Simulation summary

IrTeSe4 (space group C2/m) was studied in r2SCAN+rVV10, where its ΔHf equals -0.17 eV/atom. Cu2Te2Se5 (space group C2/m) was studied in r2SCAN+rVV10, where its ΔHf equals -0.01 eV/atom.